Calculated properties

IrPtCu₂Al₄ in #35
functional: HSE06
remark: doubtful: it includes the strain energy of another functional's geometry
ΔHf: -0.73 eV/atom

Ca₂SF₂ in #164, +3% shear strain between [0001] and [1-100]
functional: vdW-DF2
lowest optical phonon frequency at Γ (imaginary shown as negative): 143.6 cm^-1

Si2SO3 in C2
functional: r2SCAN
average ε∞: 2.739
directionally averaged long-wavelength refractive index: 1.655

Mo₃Cu₂Al₃ in #156, on the lattice of Ta3Cu2Al3
functional: PBEsol
electronic DOS in a window of about ±0.2 eV centered on the Fermi energy: 0.684 states/eV per atom

M'-type gadolinium tantalate, +1% biaxial strain in the (001) plane
functional: TASK
maximum site-projected spin moment: 6.751 μB

TiFeCoSi in F-43m, +1.5% biaxial strain in the (001) plane, other dimensions held
functional: PBEsol+DMFT
long-time d-shell moment in the paramagnet (maximum over sites): 0.529 μB
max. instantaneous d moment: 1.711 μB
quasiparticle mass enhancement: 1.822

Au₂InZn₃ in #115, on the lattice of Au2InAl3
functional: optB88-vdW
electronic DOS in a window of about ±0.2 eV centered on the Fermi energy: 0.355 states/eV per atom

Ti₂SiGeO₈ in #119, on the lattice of Sn2SiGeO8
functional: PBEsol
remark: without LO-TO splitting
highest-frequency Γ mode without LO–TO splitting: 848 cm^-1

Re₅Ga in #65
functional: r2SCAN
remark: doubtful: it includes the strain energy of another functional's geometry
ΔHf: 0.16 eV/atom

gamma-InSe in R3m, -1.2% biaxial strain in the (0001) plane
functional: r²SCAN+D3(BJ)
computed minimum direct band gap: 1.060 eV
experiment: unstrained InSe (rhombohedral, R3m): smallest direct gap 1.35 eV

Mg₈Cu₂AlZn in #89, +1% uniaxial strain along [001]
functional: PBEsol
electronic DOS in a window of about ±0.4 eV centered on the Fermi energy: 0.365 states/eV per atom
strain energy: 0.442 meV atom⁻¹
tension-positive uniaxial stress: 0.888 GPa

SrAu2MgGe in Imm2
functional: LDA
computed bandgap energy: 0.00 eV